Simulation summary

compound; case; functional; remark; ionisation energy (mean of both faces) [eV]; electron affinity averaged over both surfaces [eV]; calculated band gap (counting any surface states) [eV]
isolated slab with 8 metal-atom layers built from bulk P21/c HfO2 in the (110) orientation; +1.5% in-plane biaxial strain, unpassivated; HSE06 on r²SCAN+rVV10 geometries; "not checked against measurements; the k-mesh can miss a band edge"; 6.82; 1.63; 5.19
isolated slab with 6 metal-atom layers built from bulk P42/nmc Hf0.5Zr0.5O2 in the (110) orientation; indexed on a 3.6 × 3.6 × 5.2 Å cell, Hf and Zr in alternate planes, 1×2 cell, bare, held to its symmetry; r²SCAN+rVV10; "not checked against measurements; keeps its phase only while its symmetry is held; the k-mesh can miss a band edge"; 8.08; 3.96; 4.12
freestanding (111)-oriented cubic Fm-3m ZrO2 thin film with a thickness of 3 cation layers; no adsorbates, symmetry imposed; one-shot HSE06 on r²SCAN+rVV10 orbitals and geometries; "not checked against measurements; keeps its phase only while its symmetry is held; the k-mesh can miss a band edge"; 7.91; 2.55; 5.37